Task: estimate the r2SCAN molecular dynamics result for the Te recoil in Sb2Te3 (tetradymite, 140-atom cell, T = 0 K, lattice relaxed with r2SCAN+rVV10, knock-on atom with 3 Sb neighbours, direction about 3° from pointing straight away from one of them, 86° from pointing straight at a bonded neighbour, 122° to the c axis, 1.2 Å miss distance from the Te atom 3.7 Å ahead) (remark: not checked against measurements; from the kinematics of one head-on collision with a free atom).
Answer: E_min of Xe ions to transfer E_d (any surviving defect) 11.4 eV and minimum incident electron energy to transfer the threshold displacement energy (any surviving defect) 458 keV

Task: estimate the r2SCAN molecular dynamics result for the Si recoil in Si2N2O (sinoite, axes c < b < a, struck atom with 3 N and 1 O bonds, 200-atom supercell at 0 K, kick about 3° off the outward extension of one bond, away from its neighbour, 68° from aiming at a bonded neighbour, 81° from the c axis, straight-line impact parameter 1.6 Å relative to the N atom 0.7 Å ahead) (remark: this method missed its lab check in oxides; from the kinematics of one head-on collision with a free atom).
Answer: E_min of Xe ions to transfer E_d (any surviving defect) 70.6 eV and minimum incident electron energy to transfer the threshold displacement energy (any surviving defect) 382 keV